Compound & Space group & System & Functional & Remark & Total-energy difference E − E(ordered P63mc) [meV atom⁻¹] \\
\hline
ordered ZnS0.5Se0.5 & #156 & P3m1 atomic arrangement with 25% mixed pairs & PBE & - & -0.242 \\
AlGa2N3 & #156 & P3m1 atomic arrangement with 17% mixed pairs & PW91 & doubtful: it includes the strain energy of another functional's geometry & -1.013 \\
TaSiC2 & P3m1 & P3m1 order with 12% unlike pairs & RPBE & doubtful: it includes the strain energy of another functional's geometry & -131.1 \\
WSeTe & #164 & P-3m1 atomic arrangement with 10% mixed pairs & PET-OMat-S+D3(BJ) (machine-learned potential) & - & 3.682 \\
ZrSiC2 & #156 & P3m1 atomic arrangement with 38% mixed pairs & PW91 & doubtful: it includes the strain energy of another functional's geometry & -39.18 \\
NbSiC2 & P3m1 & P3m1 order with 25% unlike pairs & LDA & doubtful: it includes the strain energy of another functional's geometry & -106.1 \\
TiSiC2 & P3m1 & P3m1 order with 25% unlike pairs & PBE & doubtful: it includes the strain energy of another functional's geometry & -35.82 \\
WAsBr & #164 & - & PBEsol & doubtful: it includes the strain energy of another functional's geometry & 23.38 \\
Zn2MgO3 & #156 & P3m1 atomic arrangement with 17% mixed pairs & revPBE & doubtful: it includes the strain energy of another functional's geometry & 2.132 \\
WSSe & P-6m2 & P-6m2 order with 35% unlike pairs & PET-OMAD-S+D3(BJ) (machine-learned potential) & - & 3.967 \\
ordered Mg0.5Cd0.5Se & #156 & P3m1 atomic arrangement with 25% mixed pairs & PBEsol & doubtful: it includes the strain energy of another functional's geometry & 2.425 \\
AlCrTiC & #164 & P3m1 atomic arrangement with 17% mixed pairs & LDA & doubtful: it includes the strain energy of another functional's geometry & 37.24 \\